Compound & Space group & Method & Energy of mixing ΔE$_{mix}$ (reference states: CaSnO$_3$ and MgSnO$_3$, both in space group R$\bar{3}$) [meV/atom] \\
\hline
CaMgSn$_2$O$_6$ & R3 & DFT-r2SCAN & 15.53 \\